compound & system & functional & remark & result \\
\hline
amorphous Si4O5N2 & one Ar atom, at one cell's bottleneck, in a ring of 7 Si, 3 N and 4 O atoms, centred 2.16 Å from the nearest atom of the undisturbed glass, closest contact Ar to O 2.50 Å & rev-vdW-DF2 on r2SCAN+rVV10 geometries & not checked against measurements; a learned potential made the glass & permeation activation energy E_P (maximum along the most favorable pathway through the glass, measured from the free gas) 2.53 eV; activation energy for diffusion, from the most stable site to the top of the easiest path through the glass 2.46 eV \\
a-C:H with 36 at.% H (modeled as C96H54) & one H2 molecule, at one cell's bottleneck, in a ring of 21 C atoms, centred 1.46 Å from the nearest atom of the undisturbed glass, closest contact H to H 1.82 Å & r2SCAN+rVV10 & this method missed its lab check on average over such films; the glass is a bond-switching model & permeation activation energy E_P (maximum along the most favorable pathway through the glass, measured from the free gas) 0.62 eV; activation energy for diffusion, from the most stable site to the top of the easiest path through the glass 0.78 eV; zero-point energy correction to the permeation barrier 0.11 eV \\